Computed values

PbSiGe2 (Pmm2) was studied in GAM, where its density of states within about 0.2 eV of the Fermi level equals 0.093 states/eV per atom, its shear modulus (Hill average) equals 31.75 GPa, its Young's modulus (Hill average) equals 76.74 GPa, its Poisson's ratio (Hill average) equals 0.208, its longitudinal speed of sound in a polycrystal equals 3.923 km/s and its transverse speed of sound in a polycrystal equals 2.381 km/s.
MoV2S6 (molybdenum vanadium sulfide) (R-3) (+2.4% uniaxial strain along [11-20]) was studied in LDA, where its density of states within about 0.2 eV of the Fermi level equals 0.675 states/eV per atom, its energy relative to the unstrained cell equals 5.694 meV/atom and its uniaxial stress, positive in tension equals 4.248 GPa.
Zr2Si (zirconium silicide) (I4/mcm) was studied in LDA, where its density of states within about 0.2 eV of the Fermi level equals 0.517 states/eV per atom.
Within r²SCAN, the Ag-Y-Al compound AgYAl (P6_3/mmc) (on the lattice of MgYAl) is found to have a density of states within about 0.2 eV of the Fermi level of 0.555 states/eV per atom.
φ-In2Ag (I4/mcm) (-1.5% biaxial strain in the (110) plane) was studied in PBEsol, where its density of states within about 0.2 eV of the Fermi level equals 0.389 states/eV per atom, its energy relative to the unstrained cell equals 1.126 meV/atom and its mean in-plane stress, positive in tension equals -0.790 GPa.
Within rev-vdW-DF2, the Mg-Lu-Y compound MgLu3Y2 (P4/mmm) is found to have a density of states within about 0.2 eV of the Fermi level of 1.325 states/eV per atom.
Within HSE06, the Ag-Pd-Sn compound AgPdSn (R-3m) is found to have a density of states within about 0.2 eV of the Fermi level of 0.318 states/eV per atom.
Within r²SCAN+rVV10, the Au-Cu-Al compound AuCu2Al (Pmmm) (on the lattice of AuCu2Zn) is found to have a density of states within about 0.2 eV of the Fermi level of 0.281 states/eV per atom and a mean Fermi velocity of 10.19 10⁵ m/s.
Zr6In2N (zirconium indium nitride) (Fm-3m) was studied in rev-vdW-DF2, where its density of states within about 0.2 eV of the Fermi level equals 1.177 states/eV per atom.
Within PBEsol, the Sc-Zr-Al compound ScZrAl4 (F-43m) (on the lattice of ScZrGa4) is found to have a density of states within about 0.2 eV of the Fermi level of 0.382 states/eV per atom, a Drude plasma energy (mean over directions) of 2.708 eV and a resistivity times mean free path, ρλ (mean over directions) of 25.61 10⁻¹⁶ Ω m².
the Sc-Pt-In compound ScPt2In (P6_3/mmc) was studied in PBEsol, where its density of states within about 0.2 eV of the Fermi level equals 0.587 states/eV per atom, its shear modulus (Hill average) equals 37.97 GPa, its Young's modulus (Hill average) equals 105.3 GPa, its elastic constant C11 equals 225.5 GPa, its elastic constant C12 equals 136.7 GPa and its elastic constant C13 equals 113.9 GPa.
Within vdW-DF3-opt2, CuO (P42/mmc) is found to have a density of states within about 0.2 eV of the Fermi level of 0.558 states/eV per atom and a mean Fermi velocity of 2.948 10⁵ m/s.
WSeTe (C2/m) (-3% biaxial strain in the (100) plane) was studied in HSE06+D3(BJ), where its density of states within about 0.2 eV of the Fermi level equals 0.199 states/eV per atom, its energy relative to the unstrained cell equals 27.81 meV/atom and its mean in-plane stress, positive in tension equals -7.062 GPa.
Within optB88-vdW, the Ba-Ag-Ga compound BaAgGa3 (I4mm) (+1.6% biaxial strain in the (001) plane) is found to have a density of states within about 0.2 eV of the Fermi level of 0.462 states/eV per atom and a mean in-plane stress, positive in tension of 0.925 GPa.
Within HSE06, the La-Ti-Cu-Ga compound LaTiCu2Ga (I-4m2) (on the lattice of LaTiIr2Ga) is found to have a density of states within about 0.2 eV of the Fermi level of 0.591 states/eV per atom.
Within optB88-vdW, IrRhAl2 (Fm-3m) is found to have a density of states within about 0.2 eV of the Fermi level of 0.370 states/eV per atom and a mean Fermi velocity of 4.288 10⁵ m/s.
Within r²SCAN, CoPtO2 delafossite (-1.5% biaxial strain in the (10-10) plane) (remark: doubtful: the average over energy may be far from the value at the Fermi level itself, and can even change the other way) is found to have a density of states within about 0.2 eV of the Fermi level of 0.098 states/eV per atom.
Mg5Si (magnesium silicide) (P-62m) was studied in rev-vdW-DF2 (remark: doubtful), where its density of states within about 0.2 eV of the Fermi level equals 0.338 states/eV per atom.
Hg2WMoN4 (mercury tungsten molybdenum nitride) (P-6m2) was studied in SCAN, where its density of states within about 0.2 eV of the Fermi level equals 0.406 states/eV per atom.
the Pt-Pd-Al compound Pt4Pd3Al (I4/mmm) was studied in AM05, where its density of states within about 0.2 eV of the Fermi level equals 1.098 states/eV per atom.
AgLaSn (P4/nmm) was studied in r²SCAN-L, where its density of states within about 0.2 eV of the Fermi level equals 0.313 states/eV per atom.
Within WC, MnP-type WP (Pnma) (+1.5% biaxial strain in the (001) plane) is found to have a density of states within about 0.2 eV of the Fermi level of 0.431 states/eV per atom.
Within HSE06, C3Si7 (R3m) (remark: doubtful: this method may have relaxed the cell to another structure than the given one) is found to have a density of states within about 0.2 eV of the Fermi level of 0.117 states/eV per atom.
the Zr-Bi compound Zr2Bi (I4/mmm) (on the lattice of Ti2Bi) was studied in HSE06, where its density of states within about 0.2 eV of the Fermi level equals 0.656 states/eV per atom.